V₂Tm₂O₇ in P1̄, No. 2 by r2SCAN+U → shear modulus of elasticity 44 GPa, elastic modulus 117 GPa
Hf₂₀KHTe₈ in Pm, No. 6 by r²SCAN → shear modulus of elasticity 20 GPa, elastic modulus 49 GPa
Ni2Te in P-3m1 by r²SCAN → shear modulus of elasticity 16 GPa, elastic modulus 42 GPa
WZn₃O₆ in Pa3̄, No. 205 by r2SCAN+rVV10 → shear modulus of elasticity 48 GPa, elastic modulus 128 GPa
Na7AuSi4O12 in P1 by r²SCAN → shear modulus of elasticity 27 GPa, elastic modulus 69 GPa
Ti₃Sr₄GeO₁₂ in P4/m, No. 83 by r²SCAN → shear modulus of elasticity 117 GPa, elastic modulus 290 GPa
CaLaAgHgO4 in P2/m by r²SCAN → shear modulus of elasticity 22 GPa, elastic modulus 61 GPa
Pt₂Ir₃Re in P2/m, No. 10 by r²SCAN → shear modulus of elasticity 148 GPa, elastic modulus 387 GPa
V₂MgO₆ in R3̄, No. 148 by r²SCAN → shear modulus of elasticity 52 GPa, elastic modulus 126 GPa
YSiTe₃ in P2₁/c, No. 14 by r2SCAN+rVV10 → shear modulus of elasticity 18 GPa, elastic modulus 47 GPa
Sc₂BO₂ in R3̄m, No. 166 by r²SCAN → shear modulus of elasticity 87 GPa, elastic modulus 220 GPa
Al₇Cu₁₆Y₆ in Fm3̄m, No. 225 by r²SCAN → shear modulus of elasticity 61 GPa, elastic modulus 153 GPa
gamma-P₃N₅ by r2SCAN+rVV10 → shear modulus of elasticity 134 GPa, elastic modulus 310 GPa
Ta2W6CoAl in Cmmm by r²SCAN → shear modulus of elasticity 125 GPa, elastic modulus 322 GPa
HfCe₂N₃ in P3̄m1, No. 164 by r²SCAN → shear modulus of elasticity 114 GPa, elastic modulus 279 GPa
CoNi3Si8 in Pm-3m by r²SCAN → shear modulus of elasticity 86 GPa, elastic modulus 222 GPa
Al₃InP₄ in P6₃mc, No. 186 by r²SCAN → shear modulus of elasticity 45 GPa, elastic modulus 115 GPa
RbTaSb2 in C2/c by r²SCAN → shear modulus of elasticity 9 GPa, elastic modulus 23 GPa
MgLiKTe₂ in P2₁/c, No. 14 by r²SCAN → shear modulus of elasticity 15 GPa, elastic modulus 36 GPa
La4Ni3Ir in Pm by r²SCAN → shear modulus of elasticity 12 GPa, elastic modulus 35 GPa
Li2AuAl in F-43m by r²SCAN → shear modulus of elasticity 37 GPa, elastic modulus 95 GPa
Pt₄Zn₅Mg₃O₁₆ in Cmm2, No. 35 by r²SCAN → shear modulus of elasticity 64 GPa, elastic modulus 169 GPa
AlWTi₂ in Fm3̄m, No. 225 by r²SCAN → shear modulus of elasticity 62 GPa, elastic modulus 165 GPa
pyrochlore In₂Pt₂O₇ by r2SCAN+U → shear modulus of elasticity 110 GPa, elastic modulus 283 GPa
Mg₄Se₃S in Pm3̄m, No. 221 by r2SCAN+rVV10 → shear modulus of elasticity 50 GPa, elastic modulus 122 GPa
LiTi5O8 in C2/m by r²SCAN → shear modulus of elasticity 56 GPa, elastic modulus 143 GPa
ZnCdPb₂Br₈ in I4̄, No. 82 by r2SCAN+rVV10 → shear modulus of elasticity 6 GPa, elastic modulus 16 GPa
MnCrHfO7 in R-3 by r2SCAN+U+rVV10 → shear modulus of elasticity 44 GPa, elastic modulus 105 GPa
InLiSiO₄ in Pnma, No. 62 by r²SCAN → shear modulus of elasticity 64 GPa, elastic modulus 161 GPa
SbAs in P2₁3, No. 198 by r2SCAN+rVV10 → shear modulus of elasticity 9 GPa, elastic modulus 25 GPa
MgSr₄Te₅ in R3̄m, No. 166 by r2SCAN+rVV10 → shear modulus of elasticity 22 GPa, elastic modulus 56 GPa
BiAlIrRu₂Ti₃Na in I4̄m2, No. 119 by GGA-PBEsol → shear modulus of elasticity 48 GPa, elastic modulus 120 GPa